[HSE06-D3(BJ)//r2SCAN+rVV10] clean Y₂O₃(111) slab with the bixbyite structure, ligand transfer O* + COF2 → O-COF* + F*, which hands F to a top Y atom (originally bonded to 5 O), simulation cell with a 1.94 nm² cross-section parallel to the surface (remark: not checked against measurements; a higher saddle may lie on the way; the saddle covers only a later part of the step): reaction barrier with respect to the adsorbed reactant = 0.83 eV, saddle-point energy relative to the separated reactants = -1.41 eV
[G0W0@ωB97X-D3(BJ)//ωB97X-D3(BJ)] gaseous SO3, name: sulfur trioxide (remark: not checked against measurements): EB of occupied level 6 (numbered from the HOMO, degenerate levels grouped) = 20.9 eV, EB of occupied level 7 (numbered from the HOMO, degenerate levels grouped) = 33.6 eV, EB of occupied level 8 (numbered from the HOMO, degenerate levels grouped) = 37.2 eV
[transition-state theory with Eckart tunneling on ωB97M-V//ωB97X-D3(BJ)] reaction of SiH₂Cl₂ with CH₃SH to form SiH₂ClSCH₃ and HCl in the gas phase (remark: this method missed its lab check on rates; part of the path wasn't followed, so the barrier may be higher): common logarithm of the high-pressure limiting rate coefficient in cm³ molecule⁻¹ s⁻¹ at 100 °C = -28.3, common logarithm of the high-pressure limiting rate coefficient in cm³ molecule⁻¹ s⁻¹ at 200 °C = -25.3, common logarithm of the high-pressure limiting rate coefficient in cm³ molecule⁻¹ s⁻¹ at 300 °C = -23.3, common logarithm of the high-pressure limiting rate coefficient in cm³ molecule⁻¹ s⁻¹ at 400 °C = -21.9
[HSE06 on r2SCAN geometries] amorphous InZnO_x (In/Zn = 1/2), O atom (bonded to 4 Zn; 2.83 Å from the defect) at interstitial H (charge +1; as a hydroxyl; nearest metals Zn at 2.5 Å, In at 2.6 Å, Zn at 2.6 Å, Zn at 2.6 Å and In at 3.0 Å) (remark: such values missed their lab check; a learned potential made the glass; includes a lasting rearrangement of the glass): ¹⁷O quadrupole coupling constant (C_Q) = 1.82 MHz